DFT results

L21 NbCo2Al, at 4 GPa by r2SCAN meta-GGA -> atomic volume 13 Å^3/atom
UIr2Ge2 (I4/mmm), +3% biaxial strain in the (001) plane by HSE06 hybrid DFT (remark: not the ground state) -> atomic volume 18 Å^3/atom